Simulation summary

Crystal  System  Method  Remark  Initial-state contribution to the Ga 1s binding energy shift from the average over Ga atoms in the defect-free film [eV]  Defect-induced initial-state shift in the Ga 1s binding energy of the same atom [eV]
a-InGaZnO4 at a low density of 5.53 g/cm³  Ga atom (bonded to 4 O; 3.73 Å from the defect) at an O vacancy holding one H (charge +1; as H on metal; the missing O was bonded to 1 Ga and 2 Zn; nearest metals Ga at 1.7 Å, Zn at 2.0 Å, Ga at 3.0 Å, Zn at 3.1 Å and Ga at 3.7 Å)  r2SCAN  not checked against measurements; a learned potential made the glass; without the cell's charged background, about 0.2 eV higher per unit of positive charge; with the core hole its sign may differ  0.25  0.03
a-In-Ga-O (cation ratio In:Ga = 1:5)  Ga atom (bonded to 6 O; 3.74 Å from the defect) at interstitial H (charge -1; as H on metal; nearest metals Ga at 1.7 Å, In at 2.0 Å, Ga at 3.1 Å, Ga at 3.2 Å and Ga at 3.2 Å)  r2SCAN  not checked against measurements; a learned potential made the glass; usually not the lowest form at this charge; includes a lasting rearrangement of the glass; without the cell's charged background, about 0.2 eV higher per unit of positive charge; with the core hole its sign may differ  -0.06  0.01
amorphous In-Ga-Zn-O (In:Ga:Zn = 1:3:6)  Ga atom (bonded to 4 O; 3.27 Å from the defect) at an O vacancy holding one H (charge +1; as H on metal; the missing O was bonded to 1 Ga and 2 Zn; nearest metals Ga at 1.8 Å, Zn at 1.9 Å, Zn at 2.3 Å, Zn at 2.6 Å and Ga at 3.3 Å)  r2SCAN  not checked against measurements; a learned potential made the glass; without the cell's charged background, about 0.2 eV higher per unit of positive charge; with the core hole its sign may differ  -0.02  0.00
amorphous In-Ga-Zn-O (In:Ga:Zn = 2:1:2)  Ga atom (bonded to 5 O; 3.49 Å from the defect) at interstitial H (charge -1; as H on metal; nearest metals Ga at 1.6 Å, Ga at 2.1 Å, Zn at 2.9 Å, Ga at 3.2 Å and Ga at 3.2 Å)  r2SCAN  not checked against measurements; a learned potential made the glass; usually not the lowest form at this charge; without the cell's charged background, about 0.2 eV higher per unit of positive charge; with the core hole its sign may differ  -0.27  0.06
amorphous In-Ga-Zn oxide (In:Ga:Zn = 4:2:3)  Ga atom (bonded to 4 O; 3.68 Å from the defect) at an O vacancy holding one H (charge -1; as H on metal; the missing O was bonded to 3 In; nearest metals In at 1.4 Å, In at 2.1 Å, In at 2.3 Å, Zn at 2.9 Å and Zn at 3.3 Å)  r2SCAN  not checked against measurements; a learned potential made the glass; it may ionize in a larger cell; metals trap two of the electrons, and in HSE06 such forms are almost never as stable as charge +1; without the cell's charged background, about 0.2 eV higher per unit of positive charge; with the core hole its sign may differ  0.10  -0.02
amorphous In-Ga-Zn-O (In:Ga:Zn = 1:2:1)  Ga atom (bonded to 4 O; 3.56 Å from the defect) at interstitial H (charge -1; as a hydroxyl; nearest metals Ga at 2.5 Å, Ga at 2.6 Å, Ga at 2.9 Å, Ga at 3.0 Å and Zn at 3.2 Å)  r2SCAN  not checked against measurements; a learned potential made the glass; metals trap two of the electrons, and in HSE06 such forms are almost never as stable as charge +1; without the cell's charged background, about 0.2 eV higher per unit of positive charge; with the core hole its sign may differ  -0.19  -0.06
amorphous Ga2O3  Ga atom (bonded to 5 O; 3.85 Å from the defect) at an O vacancy (charge 0; the missing O was bonded to 3 Ga; nearest metals Ga at 1.5 Å, Ga at 1.6 Å, Ga at 2.2 Å, Ga at 3.4 Å and Ga at 3.5 Å)  r2SCAN  not checked against measurements; a learned potential made the glass; with the core hole its sign may differ  0.79  -0.13
amorphous In-Ga-Zn oxide (In:Ga:Zn = 1:3:2)  Ga atom (bonded to 4 O; to 5 O without the defect; 2.42 Å from the defect) at an O vacancy holding one H (charge -1; as H on metal; the missing O was bonded to 1 In and 3 Ga; nearest metals Ga at 1.8 Å, Ga at 2.2 Å, In at 2.2 Å, Ga at 2.4 Å and Ga at 3.0 Å)  r2SCAN  not checked against measurements; a learned potential made the glass; metals trap two of the electrons, and in HSE06 such forms are almost never as stable as charge +1; includes a lasting rearrangement of the glass; without the cell's charged background, about 0.2 eV higher per unit of positive charge; with the core hole its sign may differ  0.24  0.05